half-Heusler ZrCoSb by r2SCAN => volume 18.6 Å³ per atom
Sc2V3O8(010) [P-1] by r2SCAN+U => adsorption energy of H on an anion -0.45 eV
Ca5MnO6 [C2/m] by r2SCANh => largest atomic moment 4.35 μB, magnetisation 0.00 T, lead of parallel spins over the best other order -3 meV per magnetic atom
Nd2NiCoO6 [P21/c] by r2SCAN => volume 11.1 Å³ per atom
Th3P4-type U3Sb4 by the free ion's multiplets => free f ion's effective moment at 300 K 3.7 μB
Ca4ZnSe5 [R3m] by r2SCAN+rVV10 => energy of formation -1.69 eV per atom
Sr5Ta4O15(0001) [P-3c1] by r2SCAN => ionization potential 5.40 eV
NiRu(101) [P4/mmm], non-spin-polarized by r2SCAN => work function 5.13 eV
BiScSe3 [P21/m] by r2SCAN+rVV10 => energy of formation -1.17 eV per atom
CsErMgTe3 [Cmcm] by r2SCAN => shear modulus 13 GPa, Young's modulus 32 GPa
Tm2TeO6 [P42/mnm] by HSE06 => volume 13.1 Å³ per atom
Ag2GaBO4 [I-4], (101) surface, on: cation by r2SCAN => adsorption energy of CO on a metal or metalloid ion -0.89 eV
CaMg15Zn16S32 [I-4m2] by r2SCANh => theoretical band gap 3.83 eV
LiHfAl6 [P4/mmm], (113) surface by r2SCAN => work function 4.24 eV
Mo3Te4 [R-3] by r2SCAN+rVV10 => net moment 0.00 μB per atom
GeSi3 [P-4m2], interstitial Si (Si_i) by the study of a defect in DD-RSH-CAM (with r2SCAN's lattice and size correction) => defect's donor level by DD-RSH-CAM, below the conduction-band bottom 0.28 eV, defect's deepest level by DD-RSH-CAM, from the nearer band edge 0.28 eV
Ag2CdSnSeS3 [Cm] by the study of doping limits (r2SCAN+rVV10, against HSE06's band edges) => n-type doping limit below the conduction-band bottom 0.085 eV, p-type doping limit above the valence-band top 0.37 eV
MgSc2O4 [Fd-3m] by HSE06 => theoretical band gap 5.75 eV
Sr2CuZn2 [C2/m] by r2SCAN+rVV10 => volume 26.1 Å³ per atom
hexagonal NbSi2(10-13) by LDA => surface energy 2.59 J/m²
Pd3Te8(02-21) [R-3] by r2SCAN+rVV10 => surface energy 0.54 J/m²
TlCuHfSe3 [Pnma] by r2SCAN+rVV10 => volume 24.1 Å³ per atom
La8Hf15CoIr16 [P-4m2] by r2SCAN => net moment 0.00 μB per atom
Pd13Sn2 [P-1] by r2SCAN+rVV10 => density 11.77 g/cm³, energy above competing phases -5 meV/atom, cohesive energy 4.62 eV/atom, states at Fermi level 0.75 per eV per atom